Simulation summary

cubic magnesium yttrium nitride (Mg2Y6N) [Fm-3m, no. 225], biaxially strained by -2.4% in the (001) plane, cell otherwise fixed
functional: GGA-PBEsol
computed Eg: 0.00 eV

tetragonal trisodium hexafluoroaluminate (Na3AlF6) [I4/mmm, no. 139], under 15 GPa
functional: HSE
computed Eg: 7.97 eV

tetragonal AuAl8 intermetallic [I4/mmm, no. 139], +1.5% equibiaxial strain in (100)
functional: HSE
computed Eg: 0.00 eV

monoclinic SnMgPb2Se2S2 [Pm, no. 6], with the lattice vectors of Pb2CdSnSe2S2
functional: GGA-PBEsol
computed Eg: 0.00 eV